Calculated properties

SrZn2GaGe (Imm2, orthorhombic) | PET-MAD-S 1.6 (machine-learned potential) | frequency of the lowest Γ-point optical mode (negative values denote imaginary frequencies): 63.77 cm-1
Hf4GaPb (I422, tetragonal), same cell size and shape as Hf4AlPb | PBEsol | frequency of the lowest Γ-point optical mode (negative values denote imaginary frequencies): 46.19 cm-1
Pb2ZnS3 (C2/m, monoclinic) | PBEsol | frequency of the lowest Γ-point optical mode (negative values denote imaginary frequencies): -130.0 cm-1
K6AgAuO2 (P-6m2, hexagonal) | AM05 | frequency of the lowest Γ-point optical mode (negative values denote imaginary frequencies): 19.21 cm-1